Computed values

Calculations on Y2Ir4Ge3Si (space group P-4m2) with r2SCAN yield a length of lattice vector a of 4.172 Å and a c-axis lattice parameter of 10.03 Å. With HSE06, we obtain for the (10$\bar{1}$0) facet of Mg$_{5}$In (space group R32) (7.9 Å film) (remark: doubtful: it includes the strain energy of another functional's geometry) a surface formation energy of 0.7 J m⁻². With HSE06, we obtain for a neutral cadmium vacancy defect (site 4 of 4) in Cd$_{4}$HgZn$_{3}$Se$_{8}$ (space group P3m1) (48-atom cell) a calculated E$_{gap}$ (HOMO-LUMO) of 0.000 eV. Calculations on a neutral Sn vacancy (3-fold site) in Sn2OF2 (space group C2/m) (30-atom cell) with DD-PBE0 yield a calculated largest spacing between adjacent energy levels near the Fermi level of 2.535 eV and a calculated E$_{gap}$ (HOMO-LUMO) of 2.535 eV. With PBEsol, we obtain for Mo substituting for Si in Mg2SiO4 (space group P-3m1) (1 in 6) a calculated largest spacing between adjacent energy levels near the Fermi level of 3.071 eV and a calculated E$_{gap}$ (HOMO-LUMO) of 0.919 eV. As measured, undoped Mg2SiO4 (forsterite, Pnma) has a band gap of 8.8 eV. Calculations on the (100) facet of Co$_{3}$Ni$_{2}$O$_{8}$ (space group C2/m) (13.3 Å film) with vdW-DF yield a DOS within ~0.2 eV of E$_{F}$ of 0.611 states/eV per atom, a spin polarization near the Fermi level of 15.08 % and a largest local magnetic moment (spin contribution) of 1.164 μ_B. With SCAN, we obtain for a tungsten-for-tin substitution in atokite (Pd$_{3}$Sn) (1 in 8) (remark: doubtful: it includes the strain energy of another functional's geometry) an energy of substitution of 2.1 eV. With MACE-MPA-0 (machine-learned potential), we obtain for SrBiO$_{2}$Cl (space group P2$_{1}$/m) a bulk modulus B of 37 GPa. Calculations on the (110) surface of Nb2Ru3Al (space group P4/mmm) (6.6 Å film) with HSE06 yield a work function φ of 4.7 eV. With PBEsol, we obtain for the (010) facet of Pb$_{4}$SnS$_{4}$Se (space group Cm) (6.3 Å film) a surface formation energy of 0.5 J m⁻². Calculations on Cs$_{2}$FeH$_{4}$ (space group I4/mmm) with r2SCAN yield a largest local magnetic moment (spin contribution) of 2.118 μ_B. Calculations on Pt$_{3}$Te$_{8}$ (space group R$\bar{3}$) with r²SCAN+SOC yield a DOS within ~0.4 eV of E$_{F}$ of 0.470 states/eV per atom. Calculations on Bi$_{2}$S$_{2}$Se (space group Immm) with rev-vdW-DF2 (remark: doubtful) yield a hole effective mass (harmonic mean over directions) of 0.235 mₑ. Calculations on a neutral Ni vacancy in Ni4AuGa3 (space group P4/mmm) (32-atom cell, from the pure elements) with r2SCAN yield a formation energy of 0.3 eV. With SevenNet-l3i5 (machine-learned potential), we obtain for Ni$_{2}$AuZn (space group P4/mmm) a C$_{44}$ of 59.55 GPa, a ν$_{H}$ of 0.366, a polycrystalline longitudinal elastic wave velocity v$_{l}$ of 4.133 km s⁻¹, a polycrystalline transverse sound velocity of 1.902 km s⁻¹ and an elastic-constant Debye temperature T$_{D}$ of 268.2 K. With LDA, we obtain for a zinc-for-magnesium substitution (next to 4 Pt and 4 Rh) in Mg$_{3}$RhPt$_{2}$ (space group P$\bar{3}$m1) (1 in 24) a DOS within ~0.4 eV of E$_{F}$ of 0.246 states/eV per atom. Calculations on a gallium-for-tin substitution in SnTiO$_{3}$ (space group P$\bar{1}$) (1 in 6) with HSE06 yield a length of lattice vector a of 3.638 Å, a b of 6.429 Å, a c-axis lattice parameter of 6.861 Å, an average nearest-neighbor distance at the 3-coordinate dopant site of 1.930 Å and a change in cell volume per atom of -0.499 %. With PET-OMAD-S (machine-learned potential), we obtain for the (100) facet of V$_{5}$Sn (space group Cmmm) (4.3 Å film) a surface formation energy of 2.0 J m⁻². With r2SCAN, we obtain for the (10-11) surface of Au4In2Sb (space group R-3m) (6.2 Å film) an average nearest-neighbor distance ⟨d$_{NN}$⟩ of 2.790 Å, a slab thickness between the outermost nuclei of 5.218 Å and a minimum interatomic distance of 2.746 Å. Calculations on a (110)-oriented surface of monoclinic Tl2RuCl2Br4 (space group C2/m) (t_film = 22.6 Å) with r2SCAN yield an E$_{vac}$ − E$_{CBM}$ of 6.0 eV. With r2SCAN, we obtain for a neutral O vacancy (5-fold site) in LiBa4Ta3O12 (space group Im-3m) (40-atom cell) an average outward displacement of the defect's nearest neighbors of 0.085 Å and a maximum host-atom displacement of 0.156 Å. Calculations on the (110) facet of CaLaPdAu (space group F$\bar{4}$3m) (5.1 Å film) with HSE06 yield a calculated E$_{gap}$ of 0.0 eV. With r2SCAN, we obtain for a neutral native sodium interstitial in RbNa$_{4}$I$_{5}$ (space group C2/m) (30-atom cell) a maximum host-atom displacement of 0.521 Å. Calculations on the (11-20) surface of ZrCuGa (space group P-6m2) (10.4 Å film) with SCAN+rVV10 yield a work function φ of 4.4 eV.